compound & space group & case & method & remark & result \\
\hline
alpha-Al2O3 & R-3c & Pd on Al's site, charge -3 & r2SCAN meta-GGA & such values missed their lab check & initial-state chemical shift of the O 1s binding energy with respect to the defect-free host, averaged over 3 atoms located 2.1 Å from the center of the defect -2.02 eV; initial-state ΔE$_B$(O 1s) w.r.t. perfect crystal (avg. of 3 atoms at r = 2.8 Å from defect center, lower-valued of 2 site types at this r) -2.15 eV; oxygen 1s initial-state chemical shift in binding energy, referenced to the perfect lattice and averaged over the 3 atoms in the higher-valued of 2 distinct sets lying 2.8 Å from the centre of the defect -1.02 eV; initial-state O 1s BE shift vs. pristine bulk (one atom, 4.2 Å from defect center) -1.56 eV \\
amorphous InGaZnO4 (cooled at 270 K/ps) & - & O atom (bonded to 2 In and 2 Ga; 3.09 Å from the defect) at an O vacancy holding two H (charge +2; as one H on metal and a hydroxyl; the missing O was bonded to 2 In and 1 Ga; nearest metals Ga at 1.8 Å, In at 2.4 Å, Zn at 2.9 Å, In at 3.0 Å and In at 3.7 Å) & r2SCAN meta-GGA & not checked against measurements; a learned potential made the glass; without the cell's charged background, about 0.2 eV higher per unit of positive charge; with the core hole its sign may differ & initial-state O 1s binding energy relative to the average for oxygen in the defect-free film 0.53 eV; O 1s binding energy shift without final-state effects, relative to the same atom in the absence of the defect 0.08 eV \\
Mo(C$_6$H$_6$)(CO)* on O-precovered Mo(110), 8.0 O nm⁻² & - & 1.12 nm² surface supercell & optB88-vdW//rev-vdW-DF2 & the same calculation in rev-vdW-DF2 missed its lab check on clean surfaces; the layer rearranges into a higher form than its reference, and a lower one may exist; close to its periodic image, so may depend on the cell's size; it binds differently on the clean surface & change in adsorption energy relative to the clean surface (positive = weaker binding) 1.30 eV \\
amorphous Ta2O5 & - & reaction Ta-O + HF → Ta-F + H-O of one molecule with one Ta-O bond, at one 1.84 Å bond picked as typical, with the attacked Ta bonded to 6 O, and the leaving O to 2 Ta at an angle of 145° to the bond & PBE0-D3(BJ) on r²SCAN+rVV10 geometries & a learned potential made the glass; the attacked bond doesn't fully break & theoretical zone-centre energy gap of the cell at the product geometry 5.36 eV \\
CHCHCH_ads → CHCHC_ads + H_ads on silicon-terminated tetragonal WSi$_2$(112) & - & - & harmonic transition-state theory on optB88-vdW//rev-vdW-DF2 & the same calculation in rev-vdW-DF2 missed its lab check on barriers & log10 of the forward rate constant in s⁻¹ at 200 °C 5.4; log10 of the forward rate constant in s⁻¹ at 300 °C 6.8; log10 of the forward rate constant in s⁻¹ at 400 °C 7.7; log10 k$_b$ (s⁻¹ per site, unit coverages) at 300 °C 1.2 \\
Mg2Ir5BeB2 & P4/mbm & r2SCAN structure & HSE06 hybrid DFT & - & v$_F$ (Fermi-surface average) 8.41 ×10⁵ m/s \\
5-atom Nb nucleus on a Ru(0001) substrate & - & minimum-energy configuration found, non-reacted with the surface & DFT (PBEsol) & the same calculation in r2SCAN+rVV10 missed its lab check & per-atom dissociation energy of the supported cluster into isolated adatoms -0.12 eV; energy required to detach a single atom from the cluster onto the bare surface as an isolated adatom -0.12 eV; excess energy per atom relative to the bulk metal 0.17 eV; energy to split into supported clusters of 3 and 2 atoms -0.22 eV \\
elementary step CCHCHCHCO* + * → CCHCHCHC* + O* on Rh(111) & - & - & optB88-vdW//rev-vdW-DF2 & the same calculation in rev-vdW-DF2 missed its lab check & forward activation barrier from the adsorbed reactant 1.37 eV \\
amorphous Si$_{28}$B$_{24}$N$_{54}$C$_8$H$_{10}$ cell representing SiBCN with 8 at.% H & - & one CO2 molecule, most stable location in one simulation box, center-to-nearest-atom distance in undisturbed glass: 2.78 Å, shortest contact: O···H 2.41 Å & PBE0-D3(BJ) on r²SCAN+rVV10 geometries & not checked against measurements; the glass is a bond-switching model; for the intact gas, which may also react with the glass & solution energy (relative to the free gas, negative if bound) -0.51 eV \\
Si3Ge (P-4m2) with Te on 12.5% of the Ge sites (1.5×10²¹ cm⁻³) & - & ordered alloy, periodic array of neutral dopants, at the undoped r2SCAN lattice, no spin-orbit coupling & LAK on r²SCAN geometries & not checked against measurements & energy of the conduction valley at 0.33 of the way from Γ to Z relative to the band edge (undoped host) 0.156 eV; change on doping in the energy of the conduction valley at 0.33 of the way from Γ to Z relative to the band edge 0.229 eV \\
reaction 2 Ni(CH2CHCH2)Cp(g) + 4 SiHCl3(g) → Ni2Si(s) + 3 SiCl4(g) + 2 CpH(g) + 2 CH3CHCH2(g) & - & - & ωB97M(2) with measured sublimation enthalpies and rev-vdW-DF2's formation energy of the solid & the same calculation in ωB97M-V missed its lab check & ΔH$_{rxn}$(298 K) -0.81 eV \\
gas-phase reaction Hf(tBu)4 → HfH(tBu)3 + Me2C=CH2 & - & - & transition-state theory on ωB97M(2)//PBE0-D3(BJ) & not checked against measurements & log10 k$_{uni}$ (s⁻¹) in the high-pressure limit at 200 °C -3.9; log10 k$_{uni}$ (s⁻¹) in the high-pressure limit at 300 °C -0.9; log10 k$_{uni}$ (s⁻¹) in the high-pressure limit at 400 °C 1.2 \\
HfO$_2$ in the orthorhombic Pbcn structure with 6.25% Ce substitution on the cation sublattice & - & in-plane lattice fixed to the polar phase's (111) plane at +3% biaxial strain, most stable orientation of this phase, one Hf$_{30}$Ce$_2$O$_{64}$ special quasirandom structure & r²SCAN+rVV10 & not checked against measurements & relative energy (polar Pca2_1 film = 0) 27.8 meV per formula unit \\
symmetric [1$\bar{1}$00] tilt GB on the (22$\bar{4}$5) plane in hcp Hf & - & - & r2SCAN meta-GGA & not checked against measurements; may depend on the cell's size; the boundary is a wide layer & work of separation, W$_{sep}$ 3.47 J m-2 \\
sinoite (disilicon dinitride oxide) & - & Zn$_{i}$ & HSE06 hybrid DFT & a lower state may be missing; this method missed its lab check & highest stable charge state 2 e; lowest stable net charge -2 e \\
amorphous phase of In-Ga-Zn-O with 4:1:1 cation stoichiometry & - & In atom (bonded to 5 O; 2.75 Å from the defect) at an O vacancy holding one H (charge +1; as H on metal; the missing O was bonded to 4 In; nearest metals In at 2.0 Å, In at 2.1 Å, In at 2.2 Å, In at 2.8 Å and In at 3.7 Å) & LAK on r²SCAN geometries & such values missed their lab check, which had only other elements; a learned potential made the glass & C_Q (e²qQ/h) of ¹¹⁵In -273 MHz \\